{"formula": "ZrO₂(1̄11) (monoclinic phase, bare surface)", "case": "etch step *Zr + *OH + HBr(g) → *Zr-Br + H2O(g) (HBr turning OH into H2O; once the site has reacted with 1 HBr), 1.33 nm^2 surface supercell", "xc": "r2SCAN+rVV10", "ZPE correction to the activation energy from the adsorbed state [eV]": 0.00, "ΔZPE of the transition state relative to the separated reactants [eV]": 0.04, "zero-point correction to the adsorption energy before reaction [eV]": 0.04, "zero-point energy correction to the reaction energy, from separated reactants to separated products [eV]": 0.07}
{"formula": "electron-impact cracking of AlCl₂Br gas to AlClBr⁺ + Cl + 2e⁻", "xc": "CCSD(T)//ωB97X-D3(BJ)", "remark": "not checked against measurements", "thermodynamic energy threshold E_thr at 0 K [eV]": 12.61}
{"formula": "the reaction CH2N* → HCN* + H* on Si-terminated HfSi(210) (axes b < c < a)", "xc": "r2SCAN+rVV10//rev-vdW-DF2", "remark": "the same calculation in rev-vdW-DF2 missed its lab check", "barrier height from the adsorbed reactant to the transition state [eV]": 1.28}
{"formula": "CH₃C(C)OH* + O* -> CH₃C(C)O* + OH* on Ru (0001)", "xc": "rev-vdW-DF2", "remark": "this method missed its lab check; no saddle was found on the path; the top lies below the separated reactants or products", "activation energy along the proposed path, from separately adsorbed reactants [eV]": 0.36}
{"formula": "H-terminated Si(001)-(2×1) with nonrebonded SB steps", "case": "reaction H* + H* → H2(g) (recombinative desorption) at two neighbouring atoms of a step's edge (Si-H and Ge-H), periodic surface cell, 4.73 nm²", "xc": "HSE06-D3(BJ)//r2SCAN+rVV10 with a ωB97M-V cluster correction", "remark": "not checked against measurements; a state with two lone dangling bonds may have a lower, spin-polarized form", "energy of reaction to the adsorbed products (desorption not included) [eV]": 2.29}
{"formula": "a-InZnO (In:Zn = 1:1)", "case": "H atom (neighbours In at 1.80 Å (which has 4 O); nearest O at 2.47 and 2.69 Å) at interstitial H (charge -1; as H on metal; nearest metals In at 1.8 Å, Zn at 2.3 Å, Zn at 2.7 Å, Zn at 2.9 Å and Zn at 3.0 Å)", "xc": "HSE06 on r2SCAN geometries", "remark": "such values missed their lab check, which had only other elements; a learned potential made the glass; usually not the lowest form at this charge; includes a lasting rearrangement of the glass", "²H quadrupole coupling C_Q (eQV_zz/h) [MHz]": 0.051, "quadrupolar asymmetry parameter ηQ": 0.02}
{"formula": "amorphous In-Ga-Zn oxide (In:Ga:Zn = 10:1:1)", "case": "Zn atom (bonded to 4 O; to 5 O without the defect; 2.56 Å from the defect) at an O vacancy holding two H (charge +2; as one H on metal and a hydroxyl; the missing O was bonded to 3 In and 1 Zn; nearest metals In at 1.9 Å, In at 2.3 Å, Zn at 2.6 Å, In at 2.8 Å and In at 3.4 Å)", "xc": "r2SCAN", "remark": "such values missed their lab check; a learned potential made the glass", "⁶⁷Zn quadrupole coupling C_Q (eQV_zz/h) [MHz]": 38.1, "quadrupolar asymmetry parameter ηQ": 0.13}
{"formula": "Si-terminated CoSi₂(111) surface with one Si atom at 1.5 Å depth replaced by O", "xc": "rev-vdW-DF2", "remark": "this method missed its lab check on pure metals; the thin clean slab is slightly more stable with its upper planes slid; metastable, as the impurity lies over 1 eV lower away from the site", "substitution energy ΔE_sub (O reservoir: H₂O gas minus H₂, Si reservoir: solid Si) [eV]": 3.50}
{"formula": "short-circuited Rh/BaTiO₃/Rh heterostructure (tetragonal P4mm film, all layers (001)-oriented)", "case": "17 cation planes thick, ending in BaO, fcc Rh strained to fit the film, abrupt single-domain model", "xc": "PBEsol on r2SCAN+rVV10 geometries", "remark": "not checked against measurements; a band edge may be pinned at the Fermi level", "normal component of the electric field within the film (negative if directed against the polarisation) [MV/cm]": 1.1}
{"formula": "α-cristobalite SiO2(101) with 4.9 single silanols per nm²", "case": "reaction O-SiMe2(NMe2)* + O3 → O-SiMe(NMe2)(CH2-OOOH)* (oxidant's insertion; following O-H* + SiMe2(NMe2)2 → O-SiMe2(NMe2)* + HNMe2; the grafted Si is bonded to one O of the surface), 1.63 nm² cell", "xc": "transition-state theory on HSE06-D3(BJ)//r2SCAN+rVV10", "remark": "not checked against measurements; one determinant describes ozone poorly", "log10 of the rate in s⁻¹ per unoccupied site for gas-phase reactant at 1 Torr crossing the barrier at 100 °C": -4.8, "log10 of the rate in s⁻¹ per unoccupied site for gas-phase reactant at 1 Torr crossing the barrier at 200 °C": -3.3, "log10 of the rate in s⁻¹ per unoccupied site for gas-phase reactant at 1 Torr crossing the barrier at 300 °C": -2.3, "log10 of the rate in s⁻¹ per unoccupied site for gas-phase reactant at 1 Torr crossing the barrier at 400 °C": -1.5}
{"formula": "aqueous [Al(H₂NSO₃)(H₂O)₅]²⁺ ion", "case": "octahedral, singlet, ligand bound by 1 sulfuryl O; ligand, in any protonation state: sulfamate", "xc": "ωB97M-V/SMD//B3LYP-D4 with no outer waters", "highest occupied molecular orbital (HOMO) energy [eV]": -11.216, "E_LUMO (possibly a diffuse state) [eV]": 0.274, "implicit solvation energy [kJ mol⁻¹]": -1020.8, "μ (center-of-mass origin) [D]": 23.77}
{"formula": "Mg and Nb co-doped wurtzite GaN (25% and 12.5% of cation sites, respectively)", "case": "unstressed, disorder represented by a single Ga₃₀Mg₁₂Nb₆N₄₈ quasirandom cell", "xc": "r2SCAN+rVV10", "remark": "not checked against measurements", "a [angstrom]": 3.260, "unit-cell edge c [angstrom]": 5.215}
{"formula": "WCl6 adsorbed on bare Cu(111)", "case": "coverage 1.14 per nm², intact", "xc": "r2SCAN+rVV10", "shortest Cl-Cu bond length between adsorbate and surface [angstrom]": 2.30, "largest adsorption-induced change in W-Cl bond length [angstrom]": 0.180}
{"formula": "an isolated pair of neutral Co and Br atoms", "case": "lowest electronic state found, relative to the separate atoms", "xc": "scalar-relativistic LDA", "remark": "not checked against measurements", "energy relative to the separated atoms at R = 0.6 Å [eV]": 837.3, "energy relative to the separated atoms at R = 0.7 Å [eV]": 486.0, "energy relative to the separated atoms at R = 0.8 Å [eV]": 285.2, "energy relative to the separated atoms at R = 0.9 Å [eV]": 165.4, "energy relative to the separated atoms at R = 1 Å [eV]": 98.56, "energy relative to the separated atoms at R = 1.1 Å [eV]": 59.27}
{"formula": "bare W(110) surface", "case": "reaction [C5H7O2]* + Mo(PhEt)2 → [C5H7O2]Mo(PhEt)* + PhEt (Mo(PhEt)2 = bis(ethylbenzene)molybdenum) at a full inhibitor layer of acetylacetone (enol) (bound by Hacac → C5H7O2* + ½ H2; 2.7 per nm²), simulation cell cross-section 1.48 nm²", "xc": "r2SCAN+rVV10", "remark": "not checked against measurements", "ΔE_rxn (separated reactants → separated products) [eV]": 1.67}
{"formula": "reaction AlCpI2* → AlCpI* + I* on Al-terminated θ-CuAl2(001)", "xc": "harmonic transition-state theory on r2SCAN+rVV10//rev-vdW-DF2", "remark": "the same calculation in rev-vdW-DF2 missed its lab check on barriers; an adsorbate has partly split", "log₁₀ of the forward rate constant kf (s⁻¹) at 200 °C": 10.9, "log₁₀ of the forward rate constant kf (s⁻¹) at 300 °C": 11.1, "log₁₀ of the forward rate constant kf (s⁻¹) at 400 °C": 11.3}